First-principles data

PBEsol+D3 gives BiGaIn₆ (P4/mmm) (remark: doubtful: it includes the strain energy of another functional's geometry) an E_form of 0.02 eV/atom.